Computed values

OH-terminated amorphous SiO$_{2}$ (4.1 OH nm⁻²), reaction O-H* + Hf(NMe2)4 → O-Hf(NMe2)3* + HNMe2 (Hf(NMe2)4 = tetrakis(dimethylamido)hafnium) at a full inhibitor layer of 1,3-diisopropylimidazol-2-ylidene (bound by IiPr + H* → C9H17N2*; 0.7 per nm²), supercell area 1.45 nm², p$_{gas}$ = 10 Pa by transition-state theory on ωB97M-V//r2SCAN+rVV10 (remark: not checked against measurements; from a constrained structure, not a true saddle; one patch of a glass that a learned potential made; the slab has a lower form; with estimated vibrations) → log10 of net reaction events per site per second at 150 °C, disregarding competing reactions 4.1, log10 of net reaction events per site per second at 250 °C, disregarding competing reactions 4.0, log10 of net reaction events per site per second at 350 °C, disregarding competing reactions 3.1